3-layer-thick WS₂ film with an AbA–CaC–AcA stacking pattern, registry given bottom first, anions in caps by rev-vdW-DF2 with spin-orbit coupling (remark: not checked against measurements) → difference in mean electrostatic potential at the atomic sites (layer 2 minus layer 1, counted from the bottom) 67.6 mV, difference in mean electrostatic potential at the atomic sites (layer 3 minus layer 2, counted from the bottom) -8.2 mV
3-layer stack of BN in Ab Ca Ac stacking, registry given bottom first, anions in caps by r2SCAN+rVV10 (remark: not checked against measurements) → difference in mean electrostatic potential at the atomic sites (layer 2 minus layer 1, counted from the bottom) -92.5 mV, number of electrons transferred per unit area from layer 1 to layer 2 above it 2.95 ×10¹² cm⁻², difference in mean electrostatic potential at the atomic sites (layer 3 minus layer 2, counted from the bottom) -24.7 mV, number of electrons transferred per unit area from layer 2 to layer 3 above it 0.14 ×10¹² cm⁻²
few-layer MoS₂ (5 layers, stacked AbA BaB AbA BaB AbA), registry given bottom first, anions in caps by HSE06 on r2SCAN+rVV10 geometries (remark: not checked against measurements) → difference in mean electrostatic potential at the atomic sites (layer 2 minus layer 1, counted from the bottom) 6.5 mV, difference in mean electrostatic potential at the atomic sites (layer 3 minus layer 2, counted from the bottom) 0.1 mV, difference in mean electrostatic potential at the atomic sites (layer 4 minus layer 3, counted from the bottom) -0.1 mV, difference in mean electrostatic potential at the atomic sites (layer 5 minus layer 4, counted from the bottom) -6.5 mV
5-layer stack of WSe2 in AbA CaC AbA BcB CbC stacking, registry given bottom first, anions in caps by LDA (remark: not checked against measurements) → difference in mean electrostatic potential at the atomic sites (layer 2 minus layer 1, counted from the bottom) 75.8 mV, difference in mean electrostatic potential at the atomic sites (layer 3 minus layer 2, counted from the bottom) -63.5 mV, difference in mean electrostatic potential at the atomic sites (layer 4 minus layer 3, counted from the bottom) -64.0 mV, difference in mean electrostatic potential at the atomic sites (layer 5 minus layer 4, counted from the bottom) -14.4 mV